Simulation summary

cubic Y2O3 in Ia-3, Zr on Y's site next to a vacancy of O, charge 0, spin 1/2, on the Y site with 6 O at a mean 2.28 Å, about C1 symmetry, nucleus: O with 1 Zr at 2.09 Å and 3 Y at 2.28 to 2.34 Å, 2.09 Å from the atom with the most spin / PBEsol on HSE06 geometries / ¹⁷O hyperfine coupling (Axx + Ayy + Azz)/3 -1.08 MHz / axial component of the ¹⁷O hyperfine tensor, (A∥ − A_iso)/2 -3.42 MHz / ¹⁷O CQ -0.82 MHz / net spin within the atom's Voronoi cell 0.044 electrons
Si-N bond cleavage in Si(NH₂)₂(OH)-N(SiH₃)₂ (silicon nitride cluster model) by HO₂⁻ in water, O-O bond of HO₂⁻ retained, 3 further explicit waters, etchant at 1 mol/L, associative path / LC-ωPBE-D3(BJ)/SMD//B3LYP-D4 (remark: this method missed its lab check; in ωB97M-V/SMD it lies below a neighboring minimum, so is no barrier from that side) / free energy of the hydrogen-transfer transition state TS2 with respect to the isolated reactants at 25 °C 45.3 kJ/mol
the product complex of the gas-phase protolysis Ta(N(CH3)2)5 + CH3CH(CH3)OH → Ta(CH3CH(CH3)O)(N(CH3)2)4 + HN(CH3)2, singlet / PBE0-D3(BJ)//ωB97X-D3(BJ) (remark: not checked against measurements) / 298 K enthalpy referenced to the isolated reactants -106.7 kJ/mol
pristine Hf-O bond near the interface of a monoclinic HfO₂(001) layer on amorphous SiO₂, 0.3 Å into the monoclinic HfO2 from interface 1, total charge 0, reaction: Hf-O + H2S → Hf-SH + H-O / HISS (remark: one path at one site in one model; not checked against measurements) / energy of the reaction-path starting point relative to the neutral site and H₂S at infinite separation 0.43 eV / ETS − E(site⁰) − E(H₂S, gas) 1.28 eV / relative energy of the final state (zero: separated neutral site and H₂S gas molecule) 0.66 eV
amorphous In-Ga-O with In:Ga = 1:2, O atom (neighbours Ga at 1.82 Å (which has 5 O), Ga at 1.90 Å (5 O), In at 2.14 Å (4 O); 3.18 Å from the defect) at an O vacancy holding one H (charge 0; as H on metal; the missing O was bonded to 1 In and 3 Ga; nearest metals Ga at 1.4 Å, Ga at 2.2 Å, In at 2.3 Å, Ga at 2.7 Å and Ga at 3.3 Å) / HSE06 on r2SCAN geometries (remark: a learned potential made the glass; it may ionize in a larger cell; this form is never the stable one in HSE06) / Ns↑ − Ns↓ in the atom's PAW sphere 0.010 electrons / p-orbital spin population in the atom's PAW sphere 0.053 electrons
ZrHfO₄ in #7, fluorine dopant on an oxygen site complexed with a magnesium dopant on a hafnium site, polar orthorhombic phase, Hf and Zr in alternate (001) planes, charge 0, spin 1/2, on the O site with 1 Hf and 2 Zr at a mean 2.11 Å, about C1 symmetry / r2SCAN on HSE06 geometries (remark: this charge is never the stable one) / spin population summed over all F atoms 0.00 electrons / spin population summed over all Hf atoms -0.01 electrons / spin population summed over all Mg atoms -0.01 electrons / spin population summed over all O atoms 1.03 electrons / spin population summed over all Zr atoms -0.02 electrons
SiO₂ (amorphous, 4.1 surface OH per nm²), Sn atom (in Br2Sn; bonded to 2 Br, and to 2 O of the surface) of the adsorbed product of the step O-H* + O-SnBr3* → (O)2SnBr2* + HBr (earlier: SnBr4 binds at O-H and loses Br as HBr), coverage 0.69 per nm² / r2SCAN on r2SCAN+rVV10 geometries (remark: one small patch, and a learned potential made the glass; the surface is metastable, as it has a lower form; the product may have lower forms) / net Bader charge of the tin atom in the ground state 2.09 e / final-state Bader charge of Sn, including the core-hole charge 2.27 e / gain in QTAIM electron population of the adsorbate due to the core hole (exaggerates the charge transfer) 0.31
pristine (-111) facet of m-HfO₂, Zr atom (in Cl3Zr; bonded to 3 Cl, and to 2 O of the surface) of the adsorbed product of the step ZrCl4 → ZrCl3* + Cl*, coverage 0.76 per nm² / r2SCAN ΔSCF on r2SCAN+rVV10 geometries (remark: not checked against measurements; the product may have lower forms; less sure for a transition metal in a compound) / ΔEB(Zr 3d5/2) relative to Zr bound to 4 Cl in ZrCl₄(g) -1.76 eV / initial-state term of ΔEB(Zr 3d5/2) relative to Zr attached to 4 Cl in ZrCl₄ gas -0.55 eV / final-state contribution to the Zr 3d5/2 core-level shift relative to Zr bonded to 4 Cl in gas-phase ZrCl₄ -1.21 eV